Simulation summary

MACE-MPA-0 (machine-learned potential) run on Hg2MnZnS2Se2 (P1), -1.5% biaxial strain in the (001) plane finished: largest normal-mode wavenumber at the simulation cell's Brillouin-zone center = 268.0 1/cm, total energy per atom referenced to zero strain = 2.885 meV/atom, mean in-plane stress (negative in compression) = -1.212 GPa